We ran rev-vdW-DF2 on an ordered monolayer of the thiol C2H6S (R-SH → RS* + ½ H2, R = ethyl) on adsorbate-free Cu(100) surface (4.51 molecules per nm², 2 per cell) (remark: without the metal adatoms that real thiolates bind) and found that its average number of bonds between adsorbate and surface, Nb is 3 per molecule and its avg. bond length, adsorbate S to substrate Cu is 2.31 Å.
When an ordered monolayer of the phosphonic acid C12H11O3P (R-PO(OH)2 → RPO3H* + H*, R = biphenyl-4-yl, H* on a surface anion) on bare monoclinic HfO2(-111) (4.58 molecules per nm², 2 per cell) is calculated with rev-vdW-DF2 (remark: a proton has passed between the heads, so the equation gives their average form), the average number of bonds between adsorbate and surface, Nb is 1.5 per molecule and the avg. bond length, adsorbate O to substrate Hf is 2.20 Å.
We ran rev-vdW-DF2 on an ordered monolayer of the thiol C7H8S (R-SH → RS* + ½ H2, R = benzyl) on adsorbate-free W(110) surface (3.54 molecules per nm², 1 per cell) and found that its average number of bonds between adsorbate and surface, Nb is 3 per molecule and its avg. bond length, adsorbate S to substrate W is 2.46 Å.
We ran rev-vdW-DF2 on an ordered monolayer of the phosphonic acid C2H7O3P (R-PO(OH)2 → RPO3H* + ½ H2, R = ethyl) on adsorbate-free Co(0001) surface (4.76 molecules per nm², 1 per cell) and found that its average number of bonds between adsorbate and surface, Nb is 3 per molecule and its avg. bond length, adsorbate O to substrate Co is 2.14 Å.
We ran rev-vdW-DF2 on an ordered monolayer of the carboxylic acid C7H6O2 (R-COOH → RCOO* + H*, R = phenyl, H* on a surface anion) on bare monoclinic WO3(001) (1.84 molecules per nm², 1 per cell) (remark: protons moved, so the layer isn't quite the equation's product) and found that its average number of bonds between adsorbate and surface, Nb is 1 per molecule and its d(O_mol–W_surf) is 2.21 Å.
When an ordered monolayer of the thiol C7H8S (R-SH → RS* + H*, R = benzyl, H* on a surface anion) on pristine (111) face of Cu2O (4.84 molecules per nm², 3 per cell) is calculated with rev-vdW-DF2 (remark: a non-stoichiometric surface may be more stable; the molecules pull a cation off the surface, and may etch it), the average number of bonds between adsorbate and surface, Nb is 2 per molecule and the avg. bond length, adsorbate S to substrate Cu is 2.16 Å.
When an ordered monolayer of the carboxylic acid C3H6O2 (R-COOH → RCOO* + ½ H2, R = ethyl) on bare TiN(100) (3.74 molecules per nm², 1 per cell) is calculated with rev-vdW-DF2, the average number of bonds between adsorbate and surface, Nb is 2 per molecule and the avg. bond length, adsorbate O to substrate Ti is 2.08 Å.
When an ordered monolayer of the phosphonic acid C12H11O3P (R-PO(OH)2 → RPO3H* + ½ H2, R = biphenyl-4-yl) on adsorbate-free Mo(110) surface (4.09 molecules per nm², 2 per cell) is calculated with rev-vdW-DF2, the average number of bonds between adsorbate and surface, Nb is 3 per molecule and the avg. bond length, adsorbate O to substrate Mo is 2.28 Å.
When an ordered monolayer of the phosphonic acid C6H7O3P (R-PO(OH)2 → RPO3H* + ½ H2, R = phenyl) on adsorbate-free Au(111) surface (3.92 molecules per nm², 2 per cell) is calculated with rev-vdW-DF2 (remark: without the herringbone reconstruction), the average number of bonds between adsorbate and surface, Nb is 2 per molecule and the avg. bond length, adsorbate O to substrate Au is 2.29 Å.
When an ordered monolayer of the thiol C6H6S (R-SH → RS* + H*, R = phenyl, H* on a surface anion) on bare α-Al2O3(0001) (5.11 molecules per nm², 2 per cell) is calculated with rev-vdW-DF2, the average number of bonds between adsorbate and surface, Nb is 1 per molecule and the avg. bond length, adsorbate S to substrate Al is 2.23 Å.
We ran rev-vdW-DF2 on an ordered monolayer of the carboxylic acid C3H6O2 (R-COOH → RCOO* + ½ H2, R = ethyl) on bare Ru(0001) (4.54 molecules per nm², 2 per cell) and found that its average number of bonds between adsorbate and surface, Nb is 2 per molecule and its avg. bond length, adsorbate O to substrate Ru is 2.09 Å.